HSE06 predicts that Mn2Hg2SeTe3 (P3m1) (remark: not the ground state) has a formation energy of -0.5 eV/atom. PBEsol gives monoclinic Na₂Al₂S₃Te (C2) a formation energy of -1.1 eV/atom.